DFT results

With ωB97X-D3(BJ), we obtain for gaseous MnO3Cl⁺ (doublet, rearranged, cation of: chlorotrioxomanganese) a zero-point energy of 0.299 eV, a lowest vibrational frequency in the harmonic approximation of 63 1/cm and a highest harmonic vibrational frequency of 1364 1/cm.

With ωB97X-D3(BJ), we obtain for gaseous Si(nPr)(OMe)2⁻ (singlet, anion of: dimethoxo(propyl)silicon) a zero-point energy of 4.837 eV.

Calculations on gaseous Htriaz⁺ (doublet, rearranged, cation of: 1,3-diisopropyltriazene) with ωB97X-D3(BJ) (remark: the ion is at best metastable) yield a zero-point energy of 5.892 eV.

Calculations on gaseous MgI (name: magnesium monoiodide) with ωB97X-D3(BJ) yield a zero-point energy of 0.021 eV and a harmonic frequency of 343 1/cm.

With ωB97X-D3(BJ), we obtain for gaseous Si(OMe)3(StBu) (name: (tert-butanethiolato)trimethoxysilane) a zero-point energy of 6.940 eV.

Calculations on gaseous ZnMe(iBu) (name: isobutyl(methyl)zinc) with ωB97X-D3(BJ) yield a zero-point energy of 4.273 eV.

Calculations on gaseous Ta(OH)⁻ (quartet, anion of: hydroxotantalum) with ωB97X-D3(BJ) yield a zero-point energy of 0.302 eV.

With ωB97X-D3(BJ), we obtain for gaseous Zr(OEt)4⁺ (doublet, cation of: tetraethoxozirconium) a zero-point energy of 7.604 eV.